Computed values

r²SCAN gives ordered Mn2Ga0.5Al0.5 in Cmmm, no. 65 (-3.6% (001) biaxial strain, out-of-plane dimension fixed) (remark: without LO-TO splitting) a highest Γ-point phonon frequency of 427 cm-1.
PET-OMat-S (machine-learned potential) gives LaRu2Si2N in I4/mmm (-3% uniaxial strain along [110]) (remark: without LO-TO splitting) a highest Γ-point phonon frequency of 945 cm-1.
PET-OMAD-S (machine-learned potential) predicts that Ge5SSeTe3 in Cm, no. 8 (-2% equibiaxial strain in (001)) (remark: without LO-TO splitting) has a highest Γ-point phonon frequency of 230 cm-1.
r²SCAN predicts that pyrochlore-type scandium disilicate (-3% (111) biaxial strain, out-of-plane dimension fixed) (remark: without LO-TO splitting) has a highest Γ-point phonon frequency of 974 cm-1.